1. Gd-doped tetragonal (P42/nmc) Hf₀.₇₅Zr₀.₂₅O₂ with Gd on 12.5% of cation sites and compensating vacancies on 3.12% of O sites, fully relaxed, single Hf₂₁Zr₇Gd₄O₆₂ SQS: r2SCAN+rVV10 (remark: the cell is held, and may deform if free; nearer to cubic than to tetragonal) effective polar-mode frequency 230 1/cm